According to RPBE on r2SCAN geometries, vacancy-assisted iridium migration in ZrSi₂ (zirconium disilicide) in Cmcm (Si-site substitution with a V_Si partner, c < a < b setting, rich conditions bounded by elemental references or zero vacancy formation energy, other phases neglected) (remark: the same calculation in r2SCAN missed its lab check; diffusion in real samples may be far faster) has a Zr-rich activation energy for diffusion via equilibrium vacancies of 1.64 eV and a Si-rich activation energy for diffusion via equilibrium vacancies of 2.47 eV.

According to RPBE on r2SCAN geometries, vacancy-assisted ruthenium migration in Al (aluminium) in Fm3̄m (substitutional on the Al site, paired with V_Al) (remark: the same calculation in r2SCAN missed its lab check on differences between solutes) has a diffusion activation energy at the equilibrium vacancy concentration of 2.40 eV and an extrinsic diffusion activation energy (fixed vacancy concentration) of 1.85 eV.

According to PBEsol on r2SCAN geometries, vacancy-assisted rhenium migration in W (wolfram) in Pm3̄n (substitutional on the W site, paired with V_W) (remark: the same calculation in r2SCAN missed its lab check on differences between solutes) has a diffusion activation energy at the equilibrium vacancy concentration of 6.74 eV and an extrinsic diffusion activation energy (fixed vacancy concentration) of 2.99 eV.

At the RPBE on r2SCAN geometries level, Nb migration by the vacancy mechanism in IrSi in Pnma (on Ir's site, paired with a vacancy of Ir, axes b < a < c, rich limits set by the pure elements or spontaneous vacancies, ignoring other compounds) (remark: the same calculation in r2SCAN missed its lab check; an upper bound; diffusion in real samples may be far faster) shows an Ir-rich activation energy for diffusion via equilibrium vacancies of 4.30 eV and a Si-rich activation energy for diffusion via equilibrium vacancies of 2.97 eV.

At the PBEsol on r2SCAN geometries level, Ge migration by the vacancy mechanism in WSi2 in I4/mmm (on Si's site, paired with a vacancy of Si, rich limits set by the pure elements or spontaneous vacancies, ignoring other compounds) (remark: the same calculation in r2SCAN missed its lab check; may not be converged with the cell's size; diffusion in real samples may be far faster) shows a W-rich activation energy for diffusion via equilibrium vacancies of 2.25 eV and a Si-rich activation energy for diffusion via equilibrium vacancies of 2.92 eV.

At the optB86b-vdW on r2SCAN geometries level, vacancy-assisted sodium migration in RhAl (rhodium aluminide) in Pm3̄m (substitutional on the Al site, paired with an Al vacancy, chemical potentials limited by the elemental phases or spontaneous vacancy formation, competing compounds neglected) (remark: the same calculation in r2SCAN missed its lab check; an upper bound; diffusion in real samples may be far faster) shows a Rh-rich activation energy for diffusion via equilibrium vacancies of 2.12 eV and an Al-rich activation energy for diffusion via equilibrium vacancies of 3.85 eV.

At the optB86b-vdW on r2SCAN geometries level, Ge migration by the vacancy mechanism in AuAl2 in Fm-3m (on Al's site, paired with a vacancy of Al, rich limits set by the pure elements or spontaneous vacancies, ignoring other compounds) (remark: the same calculation in r2SCAN missed its lab check; diffusion in real samples may be far faster) shows an Au-rich activation energy for diffusion via equilibrium vacancies of 1.74 eV and an Al-rich activation energy for diffusion via equilibrium vacancies of 2.40 eV.

According to PBEsol on r2SCAN geometries, vacancy-assisted chromium migration in PtAl₂ (platinum dialuminide) in Fm3̄m (substitutional on the Al site, paired with an Al vacancy, chemical potentials limited by the elemental phases or spontaneous vacancy formation, competing compounds neglected) (remark: the same calculation in r2SCAN missed its lab check; diffusion in real samples may be far faster) has a Pt-rich activation energy for diffusion via equilibrium vacancies of 2.15 eV and an Al-rich activation energy for diffusion via equilibrium vacancies of 3.45 eV.

According to PBEsol on r2SCAN geometries, vacancy-assisted bismuth migration in TaC (tantalum(IV) carbide) in Fm3̄m (substitutional on the Ta site, paired with a Ta vacancy, chemical potentials limited by the elemental phases or spontaneous vacancy formation, competing compounds neglected) (remark: the same calculation in r2SCAN missed its lab check; a saddle isn't fully relaxed; diffusion in real samples may be far faster) has a Ta-rich activation energy for diffusion via equilibrium vacancies of 8.30 eV and a C-rich activation energy for diffusion via equilibrium vacancies of 7.87 eV.

At the PBEsol on r2SCAN geometries level, vacancy-assisted iridium migration in W₂C (tungsten hemicarbide) in P3̄1m (substitutional on the W site, paired with a W vacancy, chemical potentials limited by the elemental phases or spontaneous vacancy formation, competing compounds neglected) (remark: the same calculation in r2SCAN missed its lab check; diffusion in real samples may be far faster) shows a W-rich activation energy for diffusion via equilibrium vacancies of 4.35 eV and a C-rich activation energy for diffusion via equilibrium vacancies of 4.25 eV.

According to r2SCAN meta-GGA, vacancy-assisted palladium migration in TaN (tantalum(III) nitride) in P6̄2m (substitutional on the Ta site, paired with a Ta vacancy, chemical potentials limited by the elemental phases or spontaneous vacancy formation, competing compounds neglected) (remark: this method missed its lab check; may not be converged with the cell's size; diffusion in real samples may be far faster) has a Ta-rich activation energy for diffusion via equilibrium vacancies of 6.42 eV and a N-rich activation energy for diffusion via equilibrium vacancies of 3.72 eV.